Calculated properties

| Crystal | Space group | System | Functional | Remark | Result |
|---|---|---|---|---|---|
| ZrSi$_2$ | Cmcm | Ge at the Si position (GeSi), most favorable crystallographically distinct site | RPBE on r²SCAN geometries | not checked against measurements | defect formation energy of dissolved Ge, chemical potentials fixed by bulk Ge and bulk Si 0.12 eV |
| surface reaction CH$_3$CHCHC_ads → CH$_2$CHCHC_ads + H_ads on single-crystal Rh(100) | - | - | optB88-vdW//rev-vdW-DF2 | not checked against measurements | reaction energy E$_{rxn}$, non-interacting separate adsorbates -0.07 eV |